[LAK on r²SCAN geometries] amorphous indium gallium zinc oxide with an atomic ratio of In:Ga:Zn = 5:1:6, O atom (bonded to 2 In and 2 Zn; 3.09 Å from the defect) at an O vacancy (charge 0; the missing O was bonded to 2 In and 2 Zn; nearest metals Zn at 2.1 Å, In at 2.3 Å, Zn at 2.3 Å, In at 2.5 Å and Zn at 2.9 Å) (remark: such values missed their lab check; a learned potential made the glass; it may ionize in a larger cell): oxygen-17 quadrupolar coupling C_Q = -2.97 MHz
[LAK + Boltzmann transport with a constant mean free path] hafnium diarsenide (Pnma), at the r2SCAN equilibrium geometry, lattice constants ordered b < a < c (remark: not checked against measurements): transverse ordinary magnetoresistance Δρ/ρ_0 (three-axis mean, B × mean free path = 100 T·nm) = 3.5 %, transverse ordinary magnetoresistance Δρ/ρ_0 (three-axis mean, B × mean free path = 1000 T·nm) = 100 %, three-axis-averaged longitudinal orbital magnetoresistance at Bλ = 100 T·nm = 1.5 %, three-axis-averaged longitudinal orbital magnetoresistance at Bλ = 1000 T·nm = 17 %
[r²SCAN + Boltzmann transport with a constant mean free path] YPdTl (P-62m), r2SCAN structure (remark: this method missed its lab check; the bands' parts of the mean Hall coefficient nearly cancel, so unequal scattering could change even its sign; so anisotropic that a polycrystal's value can lie far from the mean): Hall carrier concentration n_H at 295 K (from the magnitude of the mean R_H) = 3.39 ×10²² cm⁻³, μ_H(295 K) per nm of mean free path = 1.01 cm² V⁻¹ s⁻¹
[r²SCAN+rVV10 on rescaled rev-vdW-DF2 geometries] Ge in place of one Mo atom 5.2 Å below the Mo(111) surface (remark: the same calculation in rev-vdW-DF2 missed its lab check on pure metals): substitutional energy of Ge at the Mo site (μ_Ge and μ_Mo from the pure solids) = 0.39 eV
[DFT (LDA)] wz-Zn0.67Mg0.33O with a cation-site Sr concentration of 8.33%, fully relaxed, single Zn28Mg16Sr4O48 SQS (remark: the same calculation in r2SCAN+rVV10 missed its lab check): high-frequency dielectric constant perpendicular to the c axis = 3.97, electronic contribution-only relative permittivity ε_∞,33, 3 ∥ c = 4.03
[optB88-vdW//rev-vdW-DF2] ring opening of adsorbed cyclo[CCHCHCHCHCH] to CHCHCHCCHCH* on Ru(10-11) (remark: not checked against measurements): reaction energy at infinite separation of the adsorbed species = 0.08 eV
[DFT-PBEsol] SiO2 (amorphous, surface OH: 4.1 nm⁻²), band of the O-H stretch of hydrogen-bonded OH bonded to Si (the lower in wavenumber of 2 such; one mode per cell) at the reacting site before the step O-H* + SiMe3(NMe2) → O-SiMe2(NMe2)* + CH4, in-plane cell area of 1.5 nm² (remark: not checked against measurements; one small patch, and a learned potential made the glass; rough, from few k-points): IR intensity per cell summed over both in-plane directions = 2600 km/mol
[r²SCAN+rVV10] freestanding (01-12)-oriented α-Al2O3 (corundum structure, R-3c) film 8 cation layers thick, indices for (a, b, c) = (4.8, 4.8, 13.0) Å, 1 H2O(ads) per 24 Å² on each side (remark: not checked against measurements): surface stress f_xx (x along the 4.75 Å cell edge, tensile > 0) = 1.57 N/m, τ_⊥ (surface stress normal to the 4.75 Å cell edge, tension positive) = 1.78 N/m, shear surface stress along the 4.75 Å cell edge (absolute value) = 0.77 N/m
[HSE06 on r²SCAN geometries] amorphous phase of InGaZnO4 (3 K/ps quench), In atom (bonded to 4 O and 1 H; to 5 O without the defect; 1.83 Å from the defect) at interstitial H (charge -1; as H on metal; nearest metals Zn at 1.6 Å, In at 1.8 Å, In at 3.4 Å, In at 3.4 Å and Zn at 3.4 Å) (remark: such values missed their lab check, which had only other elements; a learned potential made the glass; usually not the lowest form at this charge; includes a lasting rearrangement of the glass): ¹¹⁵In quadrupolar coupling constant C_Q = 376 MHz
[PBEsol + Boltzmann transport with a constant relaxation time] elemental thallium (Im-3m), relaxed using the r2SCAN functional (remark: the same calculation in r2SCAN missed its lab check on Hall coefficients for a constant mean free path; the lattice has imaginary phonons at 295 K in one or more functionals): weak-field ordinary Hall coefficient at 295 K = -0.649 ×10⁻¹⁰ m³/C
[DFT-PBEsol] clean Si(111)-2×2 with adatoms, band of the scissor of BH2 bonded to Si (one mode per cell) at the reacting site after the step BH3(g) → BH2* + H* (at an adatom and the nearest rest atom (bare Si and bare Si)), in-plane cell area of 1.5 nm² (remark: not checked against measurements; the product may have lower forms; rough, from few k-points): IR intensity per cell summed over both in-plane directions = 45 km/mol
[r²SCAN on r²SCAN+rVV10 geometries] adsorbate-free Y2O3(111) in the bixbyite structure, O atom (in ClMoO2; bonded to Mo, and to Y of the surface) of reacted MoO2Cl2 (split into ClMoO2 (on O and Y) and Cl (on Y)), at a coverage of 0.52/nm² (remark: other products may be lower; less sure, as electrons probably drifted into a level that the hole pulls down): Bader charge on core-ionised O, counting the hole's positive charge = -0.65 e, Bader electron gain ΔN of the adsorbate in response to core ionization (overestimates the transferred charge) = 0.43
[r²SCAN+rVV10] (In, P) co-doped anatase TiO2 (1 In_Ti + 1 P_Ti in 8 f.u.), most stable configuration found, cell and ions fully relaxed, Cm symmetry (remark: not checked against measurements): mean Ti–X distance (X = bonded atom) = 1.933 Å, shortest Ti–ligand distance = 1.796 Å, ECN of Ti = 5.7, largest Ti displacement magnitude u_max from ideal positions = 0.17 Å, mean In–X distance (X = bonded atom) = 2.139 Å, shortest In–ligand distance = 2.020 Å
[DD-PBE0] Cl_i in a-In-Ga-Zn-O (In:Ga:Zn = 3:1:1), at a site where it rests at charge -1 as a chloride ion, with Cl bonded to In at 2.60 Å, In at 2.76 Å, In at 2.80 Å, In at 2.91 Å, Fermi level at the conduction band minimum, against ½Cl2 (remark: a learned potential made the glass; not checked against measurements; one site in one model): defect formation energy, q = -1 = -0.79 eV
[transition-state theory on optB88-vdW//r²SCAN+rVV10] amorphous HfO2 with 6.7 OH per 100 Å² of surface, reaction O-[C3H9Si]* + Ru(EtCp)2 → O-Ru(EtCp)* + [C3H9Si]EtCp (Ru(EtCp)2 = bis(ethylcyclopentadienyl)ruthenium) at a full inhibitor layer of (dimethylamino)trimethylsilane (bound by SiMe3(NMe2) + H* → SiC3H9* + C2H7N; 2.5 per nm²), 1.19 nm² supercell, gas pressure 10 Pa (remark: not checked against measurements; from a constrained structure, not a true saddle; one patch of a glass that a learned potential made; the final products' energy is unknown; with estimated vibrations): log10(r_net / s⁻¹) per site at 150 °C, competing reactions neglected = -47.9, log10(r_net / s⁻¹) per site at 250 °C, competing reactions neglected = -39.1, log10(r_net / s⁻¹) per site at 350 °C, competing reactions neglected = -33.1
[DFT (r2SCAN)] an extra Ag atom in amorphous Ta36Si14N50, relaxed from the largest voids, mean over sites (remark: a learned potential made the glass): Q_B(Ag), relaxed site = 0.26 e, V_Bader(Ag) at the energy minimum = 16.3 Å3, magnetic moment on Ag at its relaxed site = 0.0 Bohr magnetons, separation of the silver atom from its closest neighbor in the relaxed state = 2.23 Å
[r²SCAN+rVV10] Ru(EtCp)2 adsorbed on Ge(100)-(2×1), with one H on each dimer atom, coverage 0.78 per nm², intact: surface preparation energy (distortion to the adsorption geometry) = 0.01 eV, adsorbate deformation energy = 0.05 eV, interaction energy of adsorbate and substrate frozen in their adsorbed geometries = -0.67 eV, E_ads,nl (nonlocal dispersion part of the adsorption energy) = -0.55 eV
[hybrid DFT (HSE06)] O-vacancy defect with NH added, near the a-Al2O3/a-InGaZnO4 heterointerface, 2.0 Å into the a-Al2O3 from interface 1 (remark: one site in one model; includes a wider rearrangement of the stack; this method missed its lab check): (+3/+2) charge transition level above the a-InGaZnO4 VBM = 1.27 eV
[optB88-vdW//rev-vdW-DF2] surface reaction SiH2OCH(CH2N(CH3)2)(CH3)(ads) → SiHOCH(CH2N(CH3)2)(CH3)(ads) + H(ads) on δ-Ni2Si(100) (Ni termination, b < a < c setting) (remark: the same calculation in rev-vdW-DF2 missed its lab check): transition-state energy relative to the adsorbed reactant = 0.43 eV
[PBEsol on rescaled r²SCAN geometries] NiSi (Pnma), free-standing 1.17 nm thick (010) film, 7 atomic layers, with 3.5 F atoms/nm² adsorbed in an ordered layer on the top face, 300 K, current along [100] (remark: not checked against measurements): Sharvin conductance per unit width = 7.87 G₀/nm, Sharvin conductance per unit cross section G_Sh/A = 0.523 ×10¹⁵ S/m², (G_bal/A)/(G_bal/A)_bulk = 0.800, relative conductivity σ/σ_bulk (constant-τ approximation, same τ for both) = 0.535, G_bal/G_bal,clean along the same crystal direction = 0.872
[r²SCAN ΔSCF on HSE06 geometries] SiO2 on Si0.75Ge0.25(001) biaxially strained to the Si lattice constant, Si atom (bonded to 3 Si at 2.36 to 2.44 Å and 1 Ge at 2.66 Å; 2.2 Å from the defect's centre; 2.3 Å into the Si0.75Ge0.25 from the interface) at a Ge vacancy (charge 0; 0.5 Å into the Si0.75Ge0.25 from the interface) in a stack (remark: atoms' shifts narrowly missed their lab check; one small model of the interface; the alloy is an ordered stand-in; atoms move off their sites; the frozen core made Si's shifts 12% too large in test molecules): Si 2p CLS vs. the same atom with the defect absent = 0.27 eV
[a collision-limit estimate on CCSD(T)//PBE0-D3(BJ)] gas-phase reaction HfMe → Hf + Me (remark: not checked against measurements; spin-orbit coupling is treated only roughly): upper bound on log10(k∞/s⁻¹) at 200 °C = -13.5, upper bound on log10(k∞/s⁻¹) at 300 °C = -8.4, upper bound on log10(k∞/s⁻¹) at 400 °C = -4.9
[r²SCAN+rVV10] Si(OEt)4 adsorbed on bare Pt(111), coverage 0.94 per nm², intact: net charge of the adsorbed species by Bader partitioning = 0.05 e, work function change upon adsorption = -1.76 eV
[LAK + Boltzmann transport with a constant relaxation time] CdAuLa (P-62m), relaxed using the r2SCAN functional (remark: the same calculation in r2SCAN missed its lab check on Hall coefficients for a constant mean free path; a component's sign depends on the scattering that is assumed): low-field Hall coefficient R_0 for H ∥ a at T = 295 K = 1.15 ×10⁻¹⁰ m³/C, low-field ordinary Hall coeff. (295 K, B ∥ c, n-type negative) = 7.76 ×10⁻¹⁰ m³/C, directionally averaged low-field Hall coefficient R_0 at T = 295 K = 3.35 ×10⁻¹⁰ m³/C
[transition-state theory on optB88-vdW//r²SCAN+rVV10] amorphous Si3N4 surface with 4.3 NH2 nm⁻² and 4.3 NH nm⁻², reaction [C5H7O2]* + HfI4 → I* + [C5H7O2]HfI3 at a full inhibitor layer of acetylacetone (enol) (bound by Hacac + NH2* → C5H7O2* + NH3; 3.4 per nm²), less one molecule per cell,, 1.16 nm² supercell, gas pressure 10 Pa (remark: not checked against measurements; its edge-sharing tetrahedra may be unusually reactive; one patch of a glass that a learned potential made; the slab has a lower form; with estimated vibrations): Arrhenius activation energy for reaction from the adsorbed state (250 °C) = 2.04 eV, log10[k(250 °C)/s⁻¹] for the adsorbed precursor state reacting = -6.5, log10 of the back-reaction rate constant in s⁻¹ at 250 °C = -4.1, −k_B d ln k_des/d(1/T) of the gaseous product at 250 °C = 1.04 eV, log10(k_des/s⁻¹) of the gaseous product at 250 °C = 9.6, log10 of the reaction probability at 250 °C = -9.1
[CCSD(T)//ωB97X-D3(BJ)] gas-phase dissociation TiEt → Ti + C2H5 (remark: not checked against measurements; a ground state's spin is unsure): bond dissociation energy D_0 = 1.76 eV
[HSE06 on r²SCAN geometries] amorphous In-Ga-Zn oxide (In:Ga:Zn = 2:3:1), O atom (bonded to 2 Ga; to 2 Ga and 1 Zn without the defect; 2.51 Å from the defect) at an O vacancy holding two H (charge 0; as two H on metals; the missing O was bonded to 1 In and 2 Ga; nearest metals Ga at 1.8 Å, In at 2.1 Å, Ga at 2.5 Å, Zn at 3.3 Å and Ga at 3.4 Å) (remark: such values missed their lab check; a learned potential made the glass): oxygen-17 quadrupolar coupling C_Q = 4.95 MHz
[ωB97M-V/SMD//B3LYP-D4] the first transition state in the aqueous cleavage of the Sn-O bond of Sn(OH)3-OSn(OH)3 (a cluster model of SnO2) by H2PO4⁻, 3 further explicit waters, etchant at 1 mol/L, a path on which the metal first binds the new group; at this point: Sn-O forms: bond order (Wiberg) of the Sn–O linkage to the departing fragment = 0.49, IAO charge on the central Sn atom = 1.98 e, leaving O atom charge (IAO) = -0.84 e, Wiberg bond order of the Sn–O bond being formed = 0.08
[ωB97M(2) with measured sublimation enthalpies and rev-vdW-DF2's formation energy of the solid] reaction 3 Rh(CH2CHCH2)3(g) + 4 SiH3CH3(g) → Rh3Si4(s) + 31/3 CH3CHCH2(g) + 7/2 H2(g) (remark: the same calculation in ωB97M-V missed its lab check): enthalpy change of the reaction at 298 K = -8.12 eV
[r²SCAN+rVV10 with HSE06 band edges] wurtzite cadmium monosulfide, Al at an interstitial site (Al_i) (remark: a further charge may be stable; a lower state may be missing): lowest thermodynamically stable charge state = 0.00 e
[RPBE at r²SCAN's lattice] wurtzite gallium mononitride, F-Al pair (F_i–Al_Ga), Cs geometry, charge q = +1: fluorine–nitrogen bond distance in the defect center = 1.548 Å, aluminum–fluorine bond distance in the defect center = 1.832 Å
[CCSD(T)//ωB97X-D3(BJ)] metathesis reaction SiH2Cl2 + BH3 → SiH3Cl + BH2Cl in the gas phase (remark: not checked against measurements): activation enthalpy at 298 K relative to the separated reactants on the singlet surface = 52.3 kJ/mol